{"compound": "Ta₂Ru₅B₂P", "space_group": "No. 127", "method": "r²SCAN", "formation energy from the elements [eV atom⁻¹]": -0.62}
{"compound": "Sr2CaAu4Al3", "space_group": "P-4m2", "method": "r²SCAN", "mean Bader effective charge QB of Sr [e]": 1.42, "mean Bader effective charge QB of Ca [e]": 1.31, "mean Bader effective charge QB of Au [e]": -1.96, "mean Bader effective charge QB of Al [e]": 1.23}
{"compound": "CeAm₂O₄", "space_group": "No. 55", "method": "r2SCAN+U", "ρλ figure of merit along the worst transport axis [×10⁻¹⁶ Ω m²]": 77.6, "spin polarization P of the electric current [%]": 100}
{"compound": "Ba₂RhIrGa₆", "space_group": "No. 12", "method": "r²SCAN", "stiffness coefficient c46 [GPa]": -23.9}
{"compound": "Cs₂K₃PuO₆", "space_group": "No. 12", "method": "r²SCAN", "E_hull [meV/atom]": 29, "cohesion energy [eV atom⁻¹]": 4.08, "ρ_calc [g cm⁻³]": 4.80, "ΔHf (incl. SOC) [eV atom⁻¹]": -2.112}
{"compound": "NiMnCr2O6", "space_group": "R3", "method": "HSE06", "size of the largest magnetic moment inside any manganese atomic sphere [μB]": 2.71, "size of the largest magnetic moment inside any chromium atomic sphere [μB]": 2.47, "size of the largest magnetic moment inside any nickel atomic sphere [μB]": 1.66}
{"compound": "Fe₅Rh", "space_group": "No. 123", "method": "r²SCAN", "mean Bader effective charge QB of Fe [e]": 0.14, "mean Bader effective charge QB of Rh [e]": -0.70}
{"compound": "CaGaIrO₆", "space_group": "No. 163", "method": "r²SCAN", "modulus of elasticity in shear [GPa]": 44.3, "elastic modulus [GPa]": 117, "Poisson's ratio ν": 0.32, "ρ_calc [g cm⁻³]": 5.86, "B [GPa]": 97.9, "universal anisotropy": 1.3}
{"compound": "Sr₂Ir₂Si", "space_group": "No. 15", "method": "r²SCAN", "imaginary part of the interband dielectric function at 3 eV": 13, "imaginary part of the interband dielectric function at 5 eV": 5.8}
{"compound": "BaZnAs2", "space_group": "Cmcm", "method": "r2SCAN+rVV10", "plasma energy ħω_p [eV]": 4.81, "Fermi velocity vF (rms) [×10⁵ m/s]": 9.63, "product of electrical resistivity ρ and carrier mean free path λ [×10⁻¹⁶ Ω m²]": 22.1, "min. plasma freq. [eV]": 0.82, "ωp,max [eV]": 6.75, "ρ0λ along the best axis [×10⁻¹⁶ Ω m²]": 11.6}
{"compound": "FeRuO₄", "space_group": "No. 109", "method": "r2SCAN+U", "E_hull [meV/atom]": 0.0, "ρ_calc [g cm⁻³]": 5.81}
{"compound": "SrCu₃P₂", "space_group": "No. 12", "method": "r²SCAN", "ρλ figure of merit along the worst transport axis [×10⁻¹⁶ Ω m²]": 75.9}
{"compound": "Y₆MgRu₅", "space_group": "No. 71", "method": "r²SCAN", "volume-specific absorption cross-section σ_abs/V of a small sphere in H₂O (400–700 nm) [μm²/μm³]": 19, "volume-specific absorption cross-section σ_abs/V of a small sphere in H₂O (700–1350 nm) [μm²/μm³]": 6.2}
{"compound": "BaPt₂SnBi", "space_group": "No. 11", "method": "r2SCAN+rVV10", "stiffness coefficient c44 [GPa]": 19.1, "stiffness coefficient c55 [GPa]": 31.6, "stiffness coefficient c66 [GPa]": 25.6, "stiffness coefficient c15 [GPa]": 5.5, "stiffness coefficient c25 [GPa]": -8.9, "stiffness coefficient c35 [GPa]": 2.6}
{"compound": "K2LiMnP2", "space_group": "Ibam", "method": "r²SCAN", "mean Bader basin volume V_Bader of K [Å³]": 22.7, "mean Bader basin volume V_Bader of Li [Å³]": 3.8, "mean Bader basin volume V_Bader of Mn [Å³]": 13.4, "mean Bader basin volume V_Bader of P [Å³]": 38.4}
{"compound": "FrNa₂PS₄", "space_group": "No. 121", "method": "r2SCAN+rVV10", "electron effective mass for density of states calculations [m₀]": 0.80, "electron effective density of states (Nc) at 300 K [cm^-3]": 1.8e+19, "energy separation to the next conduction band [eV]": 1.61, "effective hole mass [m₀]": 1.8, "DOS effective mass m*_DOS (holes) [m₀]": 3.3, "VB effective density of states at 300 K [cm^-3]": 1.5e+20}
{"compound": "Rb₄NpPu₃O₈", "space_group": "No. 166", "method": "r2SCAN shifted to the HSE06 gap", "RI (long-wavelength limit)": 2.20, "ε∞": 4.84, "refractive index at a wavelength of 589 nm": 2.64, "Δn(λ → ∞)": 0.302, "refractive-index anisotropy at 589 nm": 0.674, "absorption threshold for vertical transitions at α = 1 μm⁻¹ [eV]": 1.67}
{"compound": "SrFeOSe", "space_group": "No. 62", "method": "r²SCAN", "3d orbital population per Fe atom (occupied states)": 6.3, "band center ε_3d − E_VBM of occupied Fe states [eV]": -2.94, "2p orbital population per O atom (occupied states)": 5.2, "band center ε_2p − E_VBM of occupied O states [eV]": -4.70, "4p orbital population per Se atom (occupied states)": 5.2, "band center ε_4p − E_VBM of occupied Se states [eV]": -3.07}
{"compound": "Na3Sc2SbSe6", "space_group": "C2/m", "method": "r2SCAN shifted to the HSE06 gap", "refractive index n for 589 nm light polarised normal to (001)": 2.70, "nb(589 nm)": 3.21, "n (E ∥ a, λ = 589 nm)": 3.21}
{"compound": "Fe₂Rh₉Ir", "space_group": "No. 123", "method": "r²SCAN", "max. atomic-sphere spin moment ms [μB]": 3.39}
{"compound": "K₂MgPb", "space_group": "No. 63", "method": "r²SCAN", "unsigned quadrupole coupling constant (QCC) of Mg [MHz]": 17.7, "highest Mg NQR frequency [MHz]": 5.29, "electric field gradient Vzz at Pb [×10²¹ V/m²]": 7.55, "lead electric field gradient (EFG) asymmetry parameter": 0.31}
{"compound": "ScMn₄Ge₆", "space_group": "No. 121", "method": "r²SCAN", "atomic volume [Å3/atom]": 16.1}
{"compound": "ZnN₄H₈Te", "space_group": "No. 4", "method": "r2SCAN+rVV10", "stiffness coefficient c11 [GPa]": 42.9, "stiffness coefficient c12 [GPa]": 13.2, "stiffness coefficient c13 [GPa]": 12.4, "stiffness coefficient c22 [GPa]": 38.4, "stiffness coefficient c23 [GPa]": 14.0, "stiffness coefficient c33 [GPa]": 35.9}
{"compound": "Nb2Mo3", "space_group": "I4/mmm", "method": "r²SCAN", "free-carrier plasma energy without interband screening [eV]": 7.21, "smallest eigenvalue of the unscreened plasma frequency tensor [eV]": 6.71, "lowest bulk plasmon energy [eV]": 11.11, "negative of the ratio of the real to the imaginary part of the permittivity at 633 nm": 0.11, "percentage of solar radiation absorbed by an opaque slab [%]": 33, "T_vis of a 10 nm film [%]": 15}